Simulation summary

Crystal  Symmetry  Functional  Bulk modulus [GPa]
UPdCu$_4$  F$\bar{4}$3m  r2SCAN  164
Hf$_2$MnSe$_3$S$_3$  Cm  rVV10  36